Simulation summary

1. MoN [Pnma], boron trapped by the nitrogen vacancy, B next to 6 Mo, including the vacancy's formation, B taken from α-rhombohedral B, removed N referred to the pure element: DFT (r2SCAN) (remark: not checked against measurements; the defect's cell may have distorted, which slightly raises its energy) heat of solution without zero-point correction 1.19 eV
2. 4H-SiC [P6₃mc], Sc_Si–Be_Si, 4H polytype, charge 0, spin 1/2, on the quasi-cubic site of Si and the quasi-cubic site of Si, about C1 symmetry, nucleus: C with 4 Si at 1.88 to 1.89 Å, 2.88 Å from the atom with the most spin: r²SCAN on HSE06 geometries (remark: in a test radical the isotropic part was over 25% off the all-electron value) A_iso(¹³C) 14.4 MHz, ¹³C anisotropic hyperfine parameter b (A∥ = a + 2b) 3.97 MHz
3. gaseous P(SH)2, name: bis(sulfanyl)phosphorus: binary-encounter-Bethe (BEB) theory on G0W0 levels//ωB97X-D3(BJ) (remark: not checked against measurements) total ionization cross section at an incident electron energy of 50 eV 12.5 Å², total ionization cross section at an incident electron energy of 70 eV 12.5 Å², total ionization cross section at an incident electron energy of 100 eV 11.5 Å², total ionization cross section at an incident electron energy of 200 eV 8.47 Å², total ionization cross section at an incident electron energy of 500 eV 4.67 Å², total ionization cross section at an incident electron energy of 1000 eV 2.76 Å²
4. Si(001) 2x1 (rest of the surface covered with H), reaction GeCl3* + H* → GeCl2* + HCl(g) (elimination from an adsorbed fragment; the group's Cl leaves with the other site's H) at the two atoms of one dimer (Si-GeCl3 and Si-H), 2.36 nm² cell: r²SCAN+rVV10 (remark: not checked against measurements; the path ends above the lowest product, and the step's own rise may be far lower; the path's product lies well above the lowest; the saddle may be that of another motion) overall barrier E_b (biggest climb from any state to a downstream state, up to and including desorption) 3.15 eV
5. dissociation of AlH(CH₃)₂* into AlH(CH₃)* and CH₃* on the Al-terminated Al₃Ti(110) slab precovered by CH₃CH(CH₃)O at 3.6 per nm², 1.4 nm² cell: harmonic transition-state theory on optB88-vdW//rev-vdW-DF2 (remark: the same calculation in rev-vdW-DF2 missed its lab check on clean surfaces' barriers; the layer rearranges into a higher form than its reference, and a lower one may exist; only an estimate, as no saddle converged; may be too fast, as any rise to the separated fragments isn't counted) log10 of the reverse rate constant in s⁻¹ at 300 °C, per site at unit coverages 5.5
6. Mo substituting for Si at the (113) twin boundary in C54 TiSi₂, 1.4 solute atoms per nm², with a the shortest axis and c the longest: PBEsol + Landauer transport (remark: the same calculation in r2SCAN missed its lab check on pure metals' clean boundaries; may not be converged) impurity-induced excess boundary resistance (resistance × area) 0.080 fΩ m², RA 1.74 fΩ m², 1 − T̄ (T̄ = mean electron transmission probability) 51.1 %, Landauer G/A 0.2938 ×10¹⁵ S/m²
7. H₂S-covered zinc-blende ZnS(110) (one molecule per topmost Zn, degree of dissociation into SH and H equal to 1/3), band of the wag of SH2 bonded to Zn (mixed with the rock of SH2 bonded to Zn; the higher in wavenumber of 2 such; one mode per cell) at the reacting site before the step S-H* + HfCl4 → S-HfCl3* + HCl, 1.2 nm² cell: DFT (PBEsol) (remark: not checked against measurements) out-of-plane IR intensity per cell 0.0 km/mol
8. substitutional defect Sb_Se in an unsupported 1T-ZrSe₂ sheet one monolayer thick: hybrid DFT (HSE06) (remark: such sites, shapes and spins missed their lab check) total spin moment, charge state 0 1 μ_B, nearest-neighbour Sb–Zr distance in charge state 0 2.95 Å, net atomic charge of Sb from Bader analysis, charge state 0 -0.66 e, total spin moment, charge state -1 0.0 μ_B, nearest-neighbour Sb–Zr distance in charge state -1 2.85 Å, net atomic charge of Sb from Bader analysis, charge state -1 -0.95 e
9. monoclinic HfO₂ [P2₁/c], Hᵢ–Sn_Hf, net spin 0 μB at charge +1 and 1 μB at charge 0: HISS + one-dimensional multiphonon theory with HSE06 coupling (remark: one charge is never the lowest (negative U); from an extrapolated curve; near or past the s-wave limit, so it only shows fast capture; such values missed their lab check badly, and real capture can be far faster) direct non-radiative multiphonon capture cross-section for electrons at 300 K, defect initially in charge state +1 6.6e-13 cm²
10. GaAs, N_As–Ga_As, charge +1, spin 1/2, about C1 symmetry, nucleus: As with 4 Ga at 2.44 to 2.54 Å, 3.83 Å from the atom with the most spin: PBEsol on HSE06 geometries arsenic-75 quadrupolar coupling constant C_Q 23.4 MHz, Voronoi spin population of the atom 0.053 electrons
11. the reaction CH3CH2I* → C2H5* + I* on Mo(110) precovered with 2.3 (EtCp) per nm², 1.75 nm² cell: RPBE//rev-vdW-DF2 (remark: the barrier may be too high, as the path starts above the reactants' lowest state; the barrier may be too low, as DFT didn't follow the whole path; any barrier to entering the layer is left out) TS energy vs. gas-phase reactant 1.10 eV
12. ordered Hf₀.₅Zr₀.₅O₂ [Pc], S_O defect, on the O site with 2 Hf + 2 Zr neighbours at a mean 2.19 Å, net spin 0 μB at charge +6 and 1 μB at charge +5: HISS (remark: it has rearranged away from the named sites; one charge is never the lowest (negative U); an unsure charge correction; a lower structure may be missing; such values missed their lab check) emission FWHM at 0 K for electron capture in charge state +6 0.42 eV